{"compound": "orthorhombic PdNiMg₅O₈", "space_group": "Immm, #71", "method": "HSE06", "calculated direct gap E_g^dir [eV]": 1.33, "theoretical density [g/cm3]": 4.73}
{"compound": "monoclinic VSnF₄", "space_group": "C2/c, #15", "method": "r²SCAN+U+rVV10", "calculated direct gap E_g^dir [eV]": 1.01}
{"compound": "cubic CaBa₃GeN₄", "space_group": "P2₁3, #198", "method": "r2SCAN", "calculated direct gap E_g^dir [eV]": 0.31}
{"compound": "monoclinic ZnSb₃O₅F", "space_group": "Cc, #9", "method": "r²SCAN+U+rVV10", "calculated direct gap E_g^dir [eV]": 2.51}